A surface Al atom (bonded to 3 O, and to C of the adsorbate; 0.5 Å above the adsorbate-free surface's top heavy atom) beside reacted ZnEt2 (split into C2H5Zn (on O) and C2H5 (on Al)) on clean (0001) face of Al₂O₃ in the alpha phase (θ = 0.73 nm⁻²) was studied in HSE06 ΔSCF on r2SCAN+rVV10 geometries (remark: its lab check passed, but had no case like this; other products may be lower), where its Al 2p3/2 relative binding energy (substrate line set to zero) equals -1.38 eV.
A surface Al atom (bonded to 4 N; 0.8 Å below the surface's top heavy atom; one of 6 alike) of clean AlN(101̄0) slab was studied in PBEsol ΔSCF on r2SCAN+rVV10 geometries (remark: its lab check passed, but had no case like this), where its Al 2p3/2 relative binding energy (substrate line set to zero) equals -0.36 eV.
Within r2SCAN ΔSCF on r2SCAN+rVV10 geometries, a surface Al atom (bonded to 6 Ru and 4 Al, and to F of the adsorbate; level with the adsorbate-free surface's top heavy atom) beside intact adsorbed BF3 on clean RuAl(110) slab (θ = 1.00 nm⁻²) (remark: its lab check passed, but had no case like this) is found to have an Al 2p3/2 relative binding energy (substrate line set to zero) of 0.69 eV, an initial-state component of the Al 2p3/2 binding energy shift with respect to the substrate line of 0.81 eV and an Al 2p3/2 XPS shift due to final-state effects, measured from the substrate's own peak of -0.12 eV.
Within PBEsol ΔSCF on r2SCAN+rVV10 geometries, a surface Al atom (bonded to 6 Ni and 2 Al, and to N of the adsorbate; 0.2 Å above the adsorbate-free surface's top heavy atom; one of 2 alike) beside intact adsorbed SiH(NMe2)3 on clean NiAl(110) slab (θ = 1.08 nm⁻²) (remark: its lab check passed, but had no case like this; at best metastable, as a reacted form is lower) is found to have an Al 2p3/2 relative binding energy (substrate line set to zero) of 0.27 eV.